Calculated properties

compound & space group & system & method & remark & result \\
\hline
(11$\bar{2}$0)-oriented CsAcS$_2$ surface & R$\bar{3}$m & 6.6 Å film & r2SCAN+rVV10 & - & specific surface energy 0.8 J m-2 \\
ZnGa$_4$GeN$_6$ & Cm & B atom occupying a Ga lattice site (BGa) (site 1 of 2), 1 in 12 & GW (G₀W₀@HSE06) & - & theoretical largest spacing between adjacent energy levels near the Fermi level 2.939 eV; theoretical HOMO-LUMO energy gap ΔE$_{HL}$ 2.939 eV \\
CdSn$_3$Te$_4$ & P4/mmm & Cu atom occupying a Sn lattice site (CuSn) (site 1 of 2), 1 in 12 & PBEsol & - & substitution energy 1.1 eV \\
Y$_3$Ni$_2$AuIn$_3$ & P31m & neutral vacancy on the Ni sublattice (VNi), 27-atom cell & HSE06 & - & electronic density of states near the Fermi level (within about 0.4 eV) 0.472 states/eV per atom \\
NbS$_2$ & - & As atom occupying a S lattice site (AsS) in a sheet, 1 in 24 & r2SCAN+SOC & - & E$_{vac}$ − E$_F$ 5.6 eV \\
tavorite-type LiNiSO$_4$F & - & neutral interstitial O (O$_\text{i}$), 32-atom cell, from the pure elements & HSE06 & - & ΔE$_f$ 2.7 eV \\
BaIn4Ge2 & P42/mnm & (001) surface, 6.7 Å film & PBEsol & - & E$_{vac}$ − E$_F$ 3.9 eV \\
(100)-oriented CrPtNi$_3$ surface & C2/m & 6.3 Å film & WC & doubtful & electronic density of states near the Fermi level (within about 0.2 eV) 1.561 states/eV per atom \\